Calculated properties

## TiOF (Pmmn, #59)
r2SCAN+U+rVV10 results
quadrupole coupling size (O): 1.20 MHz
highest NQR line (O): 0.354 MHz
field gradient Vzz (F): 3.78 ×10²¹ V/m²
field gradient's asymmetry (F): 0.08

## LaScPd2 (R-3m)
r²SCAN results
quadrupole coupling size (Sc): 32.8 MHz
highest NQR line (Sc): 7.02 MHz
field gradient Vzz (Pd): 1.84 ×10²¹ V/m²
field gradient's asymmetry (Pd): 0.00
quadrupole coupling size (Pd): 29.4 MHz
highest NQR line (Pd): 8.81 MHz

## LaPdPtSi2 (P4/nmm, #129)
r²SCAN results
quadrupole coupling size (Pd): 24.9 MHz
highest NQR line (Pd): 7.48 MHz

## Ti2Ir3In (P4/mmm, #123)
r²SCAN results
quadrupole coupling size (In): 72.1 MHz
highest NQR line (In): 12.0 MHz

## Sr2Ni3PdGe4 (P-4m2, #115)
r²SCAN results
quadrupole coupling size (Pd): 79.5 MHz
highest NQR line (Pd): 23.9 MHz

## Hf2ZrSi2 (P4/mbm)
r²SCAN results
quadrupole coupling size (Zr): 4.61 MHz
highest NQR line (Zr): 1.38 MHz
field gradient Vzz (Si): 1.92 ×10²¹ V/m²
field gradient's asymmetry (Si): 0.66

## GdAsS (Pnma, #62)
r²SCAN results
quadrupole coupling size (As): 227 MHz
highest NQR line (As): 115 MHz
field gradient Vzz (S): -2.39 ×10²¹ V/m²
field gradient's asymmetry (S): 0.21
quadrupole coupling size (S): 4.01 MHz
highest NQR line (S): 2.02 MHz

## C13H11ClO3S (P-1, #2)
r2SCAN+rVV10 results
quadrupole coupling size (Cl): 70.7 MHz
highest NQR line (Cl): 35.4 MHz